DFT results

MgBeO2 (Pna2_1, no. 33), vacant oxygen site (VO), on the 4a site, fractional coordinates 0.11, 0.15, 0.43 by r2SCAN with HSE06 band edges (remark: further charges may be stable) => unpaired electrons (charge +2) 0.00, unpaired electrons (charge +1) 1, unpaired electrons (charge 0) 0.00